Computed values

Compound & System & Functional & Remark & Result \\
\hline
fluorine incorporated in place of oxygen in an amorphous InGaZnO$_4$ network quenched at 270 kelvin per picosecond & charge state +1, F⁻ ion bound to one Zn at 2.02 Å and one In at 2.04 Å & r²SCAN & a learned potential made the glass & highest harmonic wavenumber of the defect's atoms, with the host held 487 cm-1; Bader charge of that F -0.78 e \\
F occupying the oxygen site in amorphous 5:1:3 In-Ga-Zn oxide & Q = +1, fluoride ion, CN = 3, r(Zn–F) = 2.01 Å, r(In–F) = 2.32/2.55 Å & r²SCAN & a learned potential made the glass & highest harmonic wavenumber of the defect's atoms, with the host held 344 cm-1; Bader charge of that F -0.80 e \\
F on O's site in amorphous In-Ga oxide (In:Ga = 1:5) & charge -1, as a fluoride ion, with two electrons trapped near it, with F bonded to Ga at 1.94 Å, In at 2.15 Å & r²SCAN & a learned potential made the glass; in a larger cell the conduction band may take its electrons & highest harmonic wavenumber of the defect's atoms, with the host held 428 cm-1; Bader charge of that F -0.79 e \\
interstitial O in amorphous In-Ga-Zn oxide (In:Ga:Zn = 2:3:1) & charge -2, as an oxide ion, with O bonded to Ga at 1.94 Å, Ga at 2.02 Å, In at 2.11 Å, Zn at 2.16 Å & r²SCAN & a learned potential made the glass & highest harmonic wavenumber of the defect's atoms, with the host held 576 cm-1; Bader charge of that O -1.31 e \\
F on O's site in amorphous In-Ga-Zn oxide (In:Ga:Zn = 10:1:1) & charge -1, as a fluoride ion, with two electrons trapped near it, with F bonded to In at 2.21 Å, In at 2.32 Å, In at 2.35 Å & r²SCAN & a learned potential made the glass; in a larger cell the conduction band may take its electrons & highest harmonic wavenumber of the defect's atoms, with the host held 325 cm-1; Bader charge of that F -0.80 e \\
interstitial fluorine in amorphous indium zinc oxide (In:Zn = 1:1) & charge -1, as a fluoride ion, with F bonded to Zn at 2.04 Å, Zn at 2.09 Å, In at 2.16 Å & r²SCAN & a learned potential made the glass & highest harmonic wavenumber of the defect's atoms, with the host held 449 cm-1; Bader charge of that F -0.81 e \\
interstitial fluorine in amorphous indium gallium oxide (In:Ga = 1:1) & charge -1, as a fluoride ion, with F bonded to In at 2.17 Å, Ga at 2.24 Å, In at 2.62 Å & r²SCAN & a learned potential made the glass & highest harmonic wavenumber of the defect's atoms, with the host held 335 cm-1; Bader charge of that F -0.81 e \\
interstitial chlorine in amorphous Ga$_2$O$_3$ & charge -1, as a chloride ion, with Cl bonded to Ga at 2.24 Å, Ga at 2.67 Å & r²SCAN & a learned potential made the glass & highest harmonic wavenumber of the defect's atoms, with the host held 306 cm-1; Bader charge of that Cl -0.66 e \\
amorphous indium zinc oxide (2:1 In:Zn) with one O replaced by N & charge -1, as a nitride ion, with N bonded to Zn at 1.90 Å, Zn at 1.96 Å, In at 2.13 Å, In at 2.15 Å & r²SCAN & a learned potential made the glass; in a larger cell the conduction band may take its electrons & highest harmonic wavenumber of the defect's atoms, with the host held 689 cm-1; Bader charge of that N -1.51 e \\
F occupying the oxygen site in amorphous 5:1:6 In-Ga-Zn oxide & charge +1, as a fluoride ion, with F bonded to In at 2.13 Å, Zn at 2.24 Å, In at 2.26 Å & r²SCAN & a learned potential made the glass & highest harmonic wavenumber of the defect's atoms, with the host held 432 cm-1; Bader charge of that F -0.80 e \\
amorphous indium gallium oxide (3:1 In:Ga) with one O replaced by F & net charge +1, threefold-coordinated fluoride, F–In distances 2.20, 2.24, 2.31 Å & r²SCAN & a learned potential made the glass & highest harmonic wavenumber of the defect's atoms, with the host held 376 cm-1; Bader charge of that F -0.80 e \\
absorbed moisture (a single H2O, molecular or as two -OH groups) in amorphous indium-gallium-zinc oxide with a metal atom ratio of 1:1:4 & charge 0, as two hydroxyls, with O bonded to Zn at 2.06 Å, Zn at 2.14 Å, In at 2.20 Å, and O bonded to Zn at 2.06 Å, In at 2.20 Å & r²SCAN & a learned potential made the glass & highest harmonic wavenumber of the defect's atoms, with the host held 3736 cm-1; mean Bader charge of that O -1.27 e \\